Calculated properties

Within OFR2, Sr2PtCoSi2 [P-4m2] (+1.6% biaxial strain in the (001) plane, other dimensions held) is found to have a calculated band gap of 0.00 eV. Within HSE06+D3(BJ), triclinic C₁₀H₁₁NTe [P-1, #2] (external pressure of 2 GPa) is found to have a calculated band gap of 3.52 eV. Within r2SCAN meta-GGA, tetragonal Ti₂Ru₂In [P4/mbm, #127] (with the lattice vectors of Ti₂Ni₂In) is found to have a calculated band gap of 0.00 eV. MnFe2Si [Fm-3m] (+3% biaxial strain in the (001) plane) was studied in LDA+SOC, where its calculated band gap equals 0.00 eV.